PtPdSi2 in P21/m, (010) surface, 5.3 Å film by DFT-r2SCAN -> avg. NN distance r_NN 2.383 angstrom, slab thickness between the outermost nuclei 3.400 angstrom, separation of the closest pair of atoms 2.357 angstrom
TaW3Si8 in C2/m, #12, (001)-oriented surface, 7.9 Å film by DFT-r2SCAN -> avg. NN distance r_NN 2.530 angstrom, slab thickness between the outermost nuclei 6.388 angstrom, separation of the closest pair of atoms 2.513 angstrom
Ta4Pt5Zn in P4/mmm, (101) surface, 8.3 Å film by DFT-r2SCAN -> avg. NN distance r_NN 2.695 angstrom, slab thickness between the outermost nuclei 7.842 angstrom, separation of the closest pair of atoms 2.623 angstrom
La2OS2 in Cmc21, (010) surface, 15.3 Å film by DFT-HSE06 -> avg. NN distance r_NN 2.561 angstrom, slab thickness between the outermost nuclei 13.76 angstrom, separation of the closest pair of atoms 2.228 angstrom
Na2SrCoO4 in I-4, #82, (100)-oriented surface, 8.5 Å film by DFT-r2SCAN -> avg. NN distance r_NN 1.972 angstrom, slab thickness between the outermost nuclei 7.667 angstrom, separation of the closest pair of atoms 1.709 angstrom
B2 GdCu, (110)-oriented surface, 9.7 Å film by DFT-PBEsol -> avg. NN distance r_NN 2.810 angstrom, slab thickness between the outermost nuclei 7.506 angstrom, separation of the closest pair of atoms 2.791 angstrom
PtNi8 in I4/mmm, #139, (100)-oriented surface, 15.0 Å film by DFT-PBEsol -> avg. NN distance r_NN 2.416 angstrom, slab thickness between the outermost nuclei 13.52 angstrom, separation of the closest pair of atoms 2.336 angstrom
Rh5Cu in C2/m, #12, (110)-oriented surface, 10.2 Å film by DFT-r2SCAN -> avg. NN distance r_NN 2.577 angstrom, slab thickness between the outermost nuclei 8.879 angstrom, separation of the closest pair of atoms 2.531 angstrom
Rh5Ge3, thin (100)-oriented layer, about 14 Å thick, with Au for the outermost Rh by DFT-PBEsol -> avg. NN distance r_NN 2.452 angstrom, thickness between the outermost atoms 12.54 angstrom, first-neighbor distance from a substitutional site to the film's host atoms 2.519 angstrom
Pb2CdSTe2 in P-3m1, #164, (11-20)-oriented surface, 13.0 Å film by DFT-HSE06 -> avg. NN distance r_NN 2.803 angstrom, slab thickness between the outermost nuclei 12.58 angstrom, separation of the closest pair of atoms 2.696 angstrom
CuClI in C2/m, sheet, 2 layers by r²SCAN+D3(BJ) -> avg. NN distance r_NN 2.400 angstrom, thickness between the outermost atoms 9.817 angstrom, average layer spacing d_avg 6.323 angstrom
CsO3Cl in R3m, #160, (11-20)-oriented surface, 6.3 Å film by DFT-r2SCAN -> avg. NN distance r_NN 1.811 angstrom, slab thickness between the outermost nuclei 5.336 angstrom, separation of the closest pair of atoms 1.481 angstrom
B4PAs2Sb in R3m, #160, (11-20)-oriented surface, 5.1 Å film by DFT-r2SCAN -> avg. NN distance r_NN 2.021 angstrom, slab thickness between the outermost nuclei 4.244 angstrom, separation of the closest pair of atoms 1.883 angstrom
In3Al2PSb4 in R3m, #160, (11-20)-oriented surface, 4.4 Å film by DFT-r2SCAN -> avg. NN distance r_NN 2.599 angstrom, slab thickness between the outermost nuclei 3.109 angstrom, separation of the closest pair of atoms 2.317 angstrom
Ga2GeBi in I-42d, #122, (110)-oriented surface, 4.2 Å film by DFT-r2SCAN -> avg. NN distance r_NN 2.468 angstrom, slab thickness between the outermost nuclei 3.456 angstrom, separation of the closest pair of atoms 2.394 angstrom
AgCu in P4/nmm, #129, (100)-oriented surface, 7.1 Å film by DFT-r2SCAN -> avg. NN distance r_NN 2.576 angstrom, slab thickness between the outermost nuclei 5.827 angstrom, separation of the closest pair of atoms 2.384 angstrom
CaTlI3 in P21/m, sheet, 4 layers by r²SCAN+rVV10 -> avg. NN distance r_NN 3.154 angstrom, thickness between the outermost atoms 25.40 angstrom, average layer spacing d_avg 7.067 angstrom
TiNiAl2 in Cmcm, #63, (001)-oriented surface, 6.2 Å film by DFT-r2SCAN -> avg. NN distance r_NN 2.426 angstrom, slab thickness between the outermost nuclei 5.560 angstrom, separation of the closest pair of atoms 2.375 angstrom
FePt2 in I4_1/amd, #141, (101)-oriented surface, 7.6 Å film by DFT-r2SCAN -> avg. NN distance r_NN 2.575 angstrom, slab thickness between the outermost nuclei 6.593 angstrom, separation of the closest pair of atoms 2.488 angstrom
Ca4PdAu2Ag in R-3m, #166, (11-20)-oriented surface, 12.6 Å film by DFT-r2SCAN -> avg. NN distance r_NN 2.983 angstrom, slab thickness between the outermost nuclei 10.51 angstrom, separation of the closest pair of atoms 2.866 angstrom
Hf3S2SeTe3 in P31m, sheet, 3 layers by r²SCAN+D3(BJ) -> avg. NN distance r_NN 2.665 angstrom, thickness between the outermost atoms 16.21 angstrom, average layer spacing d_avg 6.442 angstrom
BaRh2In5 in Immm, (010) surface, 15.6 Å film by DFT-r2SCAN -> avg. NN distance r_NN 2.748 angstrom, slab thickness between the outermost nuclei 14.56 angstrom, separation of the closest pair of atoms 2.559 angstrom
FePd2O6 in P-31m, sheet, 2 layers by r²SCAN+rVV10 -> avg. NN distance r_NN 1.962 angstrom, thickness between the outermost atoms 6.069 angstrom, average layer spacing d_avg 4.146 angstrom
PdV2S2Se4 in C2/m, sheet, 1 layer by r²SCAN+rVV10 -> avg. NN distance r_NN 2.404 angstrom, thickness between the outermost atoms 3.393 angstrom, lattice parameter along the a axis 3.168 angstrom, length of lattice vector b 18.38 angstrom